LuInCr2O8 in P-3m1 by optB88-vdW → hole mass (harmonic mean over directions) 1.477 m_e
MgZn3Se4 in Cc by BLYP+U+D4 → hole mass (harmonic mean over directions) 0.350 m_e, energy relative to the Cm order with 42% unlike pairs -0.628 meV/atom
AgScS2 in #156 by DFT (PBEsol) → hole mass (harmonic mean over directions) 0.435 m_e, shear modulus (Hill average) 21.67 GPa, Young's modulus (Hill average) 59.61 GPa, elastic constant C11 115.0 GPa, elastic constant C12 53.81 GPa
RbHgCO3F in P-6m2, on the lattice of RbCdCO3F by r2SCAN meta-GGA (remark: doubtful) → hole mass (harmonic mean over directions) 1.758 m_e